Calculated properties

Experiment gives MgSiO3 (Pnma) a density of 4.1 g/cm³ (perovskite, 298 K, magnesium end-member). At the DFT-r2SCAN level, bridgmanite (magnesium metasilicate) shows a density of 4.10 g/cc, an energy above the lowest-energy combination of other phases of 201 meV atom⁻¹ and a cohesive energy of 5.85 eV per atom.
According to DFT-r2SCAN, Ni<sub>2</sub>AlO<sub>4</sub> (Fd-3m, #227) has a density of 5.23 g/cc, an energy above the lowest-energy combination of other phases of 57 meV atom⁻¹, a cohesive energy of 5.33 eV per atom and a DOS at the Fermi level of 0.52 per eV per atom.
According to DFT-r2SCAN, SrPbHfGeO<sub>6</sub> (F-43m, #216) has a density of 8.57 g/cc, an energy above the lowest-energy combination of other phases of 46 meV atom⁻¹ and a cohesive energy of 5.81 eV per atom.
According to DFT-r2SCAN, Sr<sub>11</sub>CaGdBi<sub>11</sub>Cu<sub>12</sub>S<sub>36</sub> (Pm, #6) has a density of 5.57 g/cc, an energy above the lowest-energy combination of other phases of 9 meV atom⁻¹ and a cohesive energy of 3.96 eV per atom.
At the DFT-r2SCAN level, KCuPtS3 (P-31m) shows a density of 5.17 g/cc, an energy above the lowest-energy combination of other phases of 6 meV atom⁻¹ and a cohesive energy of 3.91 eV per atom.
According to DFT-r2SCAN, Li<sub>3</sub>Ag<sub>2</sub>AuSc<sub>2</sub>Ga<sub>4</sub>O<sub>12</sub> (C2/m, #12) has a density of 6.32 g/cc and a cohesive energy of 4.92 eV per atom.
At the r2SCAN+rVV10 level, NaCaMgZrCo<sub>3</sub>Si<sub>3</sub> (P4/nmm, #129) shows a density of 4.08 g/cc, an energy above the lowest-energy combination of other phases of 40 meV atom⁻¹, a cohesive energy of 4.56 eV per atom and a DOS at the Fermi level of 0.51 per eV per atom.
At the DFT-r2SCAN level, Co<sub>8</sub>Pt<sub>16</sub>BP<sub>3</sub> (P4/mmm, #123) shows a density of 15.61 g/cc, an energy above the lowest-energy combination of other phases of 37 meV atom⁻¹, a cohesive energy of 5.42 eV per atom and a DOS at the Fermi level of 0.44 per eV per atom.
According to BEEF-vdW, LiTiPd (P4/nmm, #129) has a density of 5.75 g/cc and a DOS at the Fermi level of 0.52 per eV per atom.
In experiments on In2Se3 (phase not stated), the density is 5.67 g/cm³ (300 K) and the cohesive energy is 3.05 eV per atom (heats of formation). According to r2SCAN+rVV10, indium(III) selenide (I4<sub>1</sub>/amd, #141) has a density of 5.68 g/cc, an energy above the lowest-energy combination of other phases of -24 meV atom⁻¹ and a cohesive energy of 3.34 eV per atom.
According to BEEF-vdW, Y<sub>6</sub>Mg<sub>23</sub> (Fm-3m, #225) has a density of 2.50 g/cc, an energy above the lowest-energy combination of other phases of 17 meV atom⁻¹ and a DOS at the Fermi level of 0.70 per eV per atom.
At the r2SCAN+rVV10 level, In5Bi2 (C2/m) shows a density of 8.36 g/cc, an energy above the lowest-energy combination of other phases of 63 meV atom⁻¹, a cohesive energy of 2.58 eV per atom and a DOS at the Fermi level of 0.49 per eV per atom.
At the DFT-PBEsol level, Zr<sub>3</sub>Ge<sub>2</sub>C<sub>2</sub> (R-3m, #166) shows a density of 6.61 g/cc, an energy above the lowest-energy combination of other phases of 126 meV atom⁻¹ and a DOS at the Fermi level of 0.23 per eV per atom.
According to r2SCAN+rVV10, K<sub>4</sub>MgO<sub>3</sub> (Cc, #9) has a density of 2.27 g/cc, an energy above the lowest-energy combination of other phases of 151 meV atom⁻¹ and a cohesive energy of 3.29 eV per atom.
According to r2SCANh, NiAl3V4O16 (P-1) has a density of 3.86 g/cc and an energy above the lowest-energy combination of other phases of 48 meV atom⁻¹.
At the DFT-r2SCAN level, AgSbO3 (Fd-3m) shows a density of 6.78 g/cc, an energy above the lowest-energy combination of other phases of -54 meV atom⁻¹ and a cohesive energy of 3.94 eV per atom.
At the r2SCAN+rVV10 level, Ga<sub>3</sub>Si<sub>4</sub>S<sub>3</sub> (P3m1, #156) shows a density of 3.27 g/cc, an energy above the lowest-energy combination of other phases of 29 meV atom⁻¹ and a cohesive energy of 4.19 eV per atom.
At the r2SCANh level, Ag15ZnGeP15N32 (I-4) shows a density of 6.30 g/cc and an energy above the lowest-energy combination of other phases of 123 meV atom⁻¹.
Experimentally, PtSe2 (P-3m1) has a density of 9.53 g/cm³. At the r2SCAN+rVV10 level, sudovikovite (platinum diselenide) shows a density of 9.23 g/cc, an energy above the lowest-energy combination of other phases of -106 meV atom⁻¹, a cohesive energy of 4.28 eV per atom and a DOS at the Fermi level of 0.08 per eV per atom.
According to DFT-r2SCAN, Pt<sub>7</sub>Cu<sub>3</sub>Al<sub>2</sub> (C2/m, #12) has a density of 15.65 g/cc, an energy above the lowest-energy combination of other phases of 161 meV atom⁻¹, a cohesive energy of 5.29 eV per atom and a DOS at the Fermi level of 0.53 per eV per atom.
At the DFT-r2SCAN level, Li2MnTe2 (P-3m1) shows a density of 4.58 g/cc, an energy above the lowest-energy combination of other phases of 82 meV atom⁻¹ and a cohesive energy of 3.06 eV per atom.
According to r2SCAN+rVV10, In<sub>31</sub>NbSe<sub>32</sub> (R3m, #160) has a density of 5.50 g/cc, an energy above the lowest-energy combination of other phases of 48 meV atom⁻¹ and a cohesive energy of 3.36 eV per atom.
As measured, W2C (phase not stated) has a density of 17.2 g/cm³ (298 K). According to vdW-DF-cx, ditungsten carbide (P4/nmm, #129) has a density of 17.31 g/cc, an energy above the lowest-energy combination of other phases of 182 meV atom⁻¹ and a DOS at the Fermi level of 0.39 per eV per atom.
According to r2SCAN+rVV10, NaSrAlH<sub>2</sub>F<sub>4</sub> (P3, #143) has a density of 3.43 g/cc, an energy above the lowest-energy combination of other phases of 35 meV atom⁻¹ and a cohesive energy of 4.37 eV per atom.